Calculated properties

When nickel substituting for bismuth (NiBi) in SnBi₁₂O₂₀ (I23) is calculated with r²SCAN, against HSE06's band edges, the defect donor level below the conduction band edge is 2.82 eV, the energy of the defect's acceptor level (E_VBM = 0) is 1.08 eV and the deepest defect level measured from the nearest band edge is 1.08 eV.

We ran r²SCAN, against HSE06's band edges on titanium substituting for copper (TiCu) in Cu₂GeTeS₂ (Imm2) and found that its defect donor level below the conduction band edge is 0.28 eV, its deepest defect level measured from the nearest band edge is 0.28 eV, its defect PL peak position is 0.29 eV and its classical energy barrier to non-radiative capture at the defect is 0.05 eV.

When a lithium interstitial defect (Liᵢ) in CdI2-type silicon disulfide is calculated with a hydrogen-like model (on r²SCAN+rVV10's band mass) (remark: a hydrogen-like estimate), the defect donor level below the conduction band edge is 0.06 eV and the deepest defect level measured from the nearest band edge is 0.06 eV.

When a carbon interstitial defect (Cᵢ) in ordered In₀.₈₇₅Ga₀.₁₂₅P (F4̄3m) is calculated with r²SCAN+rVV10, against HSE06's band edges, the defect donor level below the conduction band edge is 0.79 eV, the energy of the defect's acceptor level (E_VBM = 0) is 1.03 eV and the deepest defect level measured from the nearest band edge is 0.61 eV.